C2H2 on the 2×1 Si(100) surface, each dimer half OH- and half H-terminated, with the OH ends all on one side of the row (coverage 0.85 per nm², intact) was studied in RPBE-D3//r²SCAN+rVV10 (remark: not checked against measurements; at best metastable, as a reacted form is lower in r2SCAN+rVV10), where its adsorption energy (negative if bound) equals -0.33 eV. the H2/monoclinic HfO2(-111) adsorption system, bare surface (coverage 0.76 per nm², intact) was studied in r²SCAN+rVV10, where its adsorption energy (negative if bound) equals -0.21 eV. Within RPBE-D3//r²SCAN+rVV10, AlMe2Cl adsorbed on α-quartz SiO2(0001) with 9.7 geminal silanols per nm² (coverage 0.70 per nm², intact) (remark: the same calculation in r2SCAN+rVV10 missed its lab check; counts from the monomer, though the vapour can be largely dimers) is found to have an adsorption energy (negative if bound) of -0.99 eV. Within RPBE//rev-vdW-DF2, CH3C(CH2)OH on Mo(110) (remark: the same calculation in rev-vdW-DF2 missed its lab check) is found to have an adsorption energy (negative if bound) of -0.69 eV and a formation energy (against CH4(g), H2O(g) and H2(g)) of 3.03 eV. Within rev-vdW-DF2//r²SCAN+rVV10, ZrBr4 on hydroxylated α-Al2O3(0001) with 15.3 bridging OH per nm² (coverage 0.73 per nm², intact) (remark: not checked against measurements) is found to have an adsorption energy (negative if bound) of -2.47 eV. CF on 1 ML fcc-site H preadsorbed on Ru(0001) (coverage 0.99 per nm², intact) was studied in r²SCAN+rVV10 (remark: not checked against measurements; at best metastable, as a reacted form is lower in r2SCAN+rVV10; a bond of the surface opens), where its adsorption energy (negative if bound) equals -4.19 eV.